[TASK] a Si dangling bond (backed by three O) near the interface of SiO2 on Si0.75Ge0.25(110) strained to Si, 4.3 Å into the amorphous SiO2 from interface 2 (remark: one site in one model; shallow levels aren't counted): stable charge from the valence band maximum to the conduction band minimum of Si0.75Ge0.25 = 0.00 e